DFT results

| formula | symmetry | functional | calculated largest energy gap near the Fermi level [eV] | calculated gap between the highest occupied and lowest unoccupied levels [eV] |
|---|---|---|---|---|
| GeSi2N4 | Pm | HSE06@PBE | 5.024 | 5.024 |